[PBEsol] Sr2TiNbO6 (space group No. 123), -1.6% (110) biaxial strain: DOS within ~0.2 eV of E_F = 0.202 states/eV per atom, E(ε) − E(0) = 8.758 meV atom⁻¹, mean biaxial stress (tension positive) = -7.013 GPa
[PBEsol] TiWGe (space group No. 189): DOS within ~0.2 eV of E_F = 0.882 states/eV per atom
[LAK] NbTi2Ni2Si3 (space group No. 6): DOS within ~0.2 eV of E_F = 0.783 states/eV per atom
[SCAN] antifluorite dimagnesium plumbide: DOS within ~0.2 eV of E_F = 0.066 states/eV per atom
[r²SCAN] B2 ScAl (space group Pm-3m), +4.5% biaxial strain in the (111) plane: DOS within ~0.2 eV of E_F = 0.448 states/eV per atom, mean Fermi velocity ⟨v_F⟩ = 4.914 10⁵ m/s, E(ε) − E(0) = 47.73 meV atom⁻¹, mean biaxial stress (tension positive) = 8.152 GPa
[PW91] GePbCSn (space group No. 156): DOS within ~0.2 eV of E_F = 0.308 states/eV per atom
[PBE] BiInAsSb (space group No. 160): DOS within ~0.2 eV of E_F = 0.613 states/eV per atom
[PBE] ordered Ta0.5Nb0.5WMo (space group No. 38): DOS within ~0.2 eV of E_F = 0.484 states/eV per atom
[r2SCAN+rVV10] ordered Sn0.125Si0.875 (space group No. 156): DOS within ~0.2 eV of E_F = 0.063 states/eV per atom
[PBE] WHfO4 (space group No. 65), -2.4% (001) biaxial strain: DOS within ~0.2 eV of E_F = 0.778 states/eV per atom, E(ε) − E(0) = 13.55 meV atom⁻¹, mean biaxial stress (tension positive) = -7.050 GPa
[PBE] calcite-type vanadium(III) borate, FM spin arrangement: DOS within ~0.2 eV of E_F = 0.414 states/eV per atom, near-E_F spin polarization = 100 %, largest atomic spin magnetic moment = 1.603 Bohr magnetons
[PBE] HfTa2Nb2Ge5 (space group No. 160): DOS within ~0.2 eV of E_F = 0.524 states/eV per atom